Computed values

Crystal; System; Method; Remark; Principal ⁶⁹Ga hyperfine value (smallest in size) [MHz]; Principal ⁶⁹Ga hyperfine value (middle in size) [MHz]; Principal ⁶⁹Ga hyperfine value (largest in size) [MHz]
α-GaN; pair made of a vacancy on the nitrogen sublattice and calcium on the gallium site, charge +1, spin 1/2, about Cs symmetry, nucleus: Ga with 3 N at 1.88 to 1.89 Å, 3.61 Å from the atom with the most spin; DFT-HSE06; "rough, as it's sensitive to the k-mesh; the isotropic part lacks core polarization"; 28.2; -35.6; -35.8